First-principles data

* hR24-WB3 (R-3m, rhombohedral): DFT-r2SCAN compression modulus 300 GPa
* VFe2Pd9 (P4/mmm): DFT-r2SCAN calculated energy band gap 0.00 eV
* FeSc6Ge2 (P-62m, hexagonal): DFT-r2SCAN L* (CIELAB colour) 73, CIE 1976 a* coordinate -2, CIELAB yellow-blue coordinate b* 1, CIELAB chroma 2
* UCeN2H (P4/nmm, tetragonal): DFT-r2SCAN density of states at the Fermi level with spin-orbit coupling 0.83 per eV per atom
* Ag3PF6Cl2 (C2/m, monoclinic): DFT-r2SCAN single-crystal elastic constant C46 2.1 GPa
* Zr(HPO4)2 (I41cd): DFT-r2SCAN n(Zr 4d) per atom summed over filled states 1.7, occupied Zr 4d band centre relative to the VBM -3.88 eV, n(H 1s) per atom summed over filled states 0.3, occupied H 1s band centre relative to the VBM -7.50 eV, n(P 3p) per atom summed over filled states 1.1, occupied P 3p band centre relative to the VBM -5.13 eV
* Ta4Nb4W (I4/mmm): DFT-r2SCAN small-sphere absorption in water over the 400–700 nm range 14 μm²/μm³, small-sphere absorption in water over the 700–1350 nm range 4.9 μm²/μm³
* Ta2TiSb (P4_2/mmc, tetragonal): DFT-r2SCAN n(Ti 3d) per atom summed over filled states 3.0, centre of gravity of the occupied Ti 3d states with respect to the Fermi energy -1.22 eV, n(Ta 5d) per atom summed over filled states 4.2, centre of gravity of the occupied Ta 5d states with respect to the Fermi energy -2.02 eV, n(Sb 5s) per atom summed over filled states 1.4, centre of gravity of the occupied Sb 5s states with respect to the Fermi energy -10.85 eV